First-principles data

CsHf3Bi5 (space group P6/mmm), spin-orbit: if heavy
functional: the bands' velocities (r2SCAN, with PBEsol's spin-orbit correction)
Drude plasma frequency from r2SCAN, SOC-corrected where applicable: 3.41 eV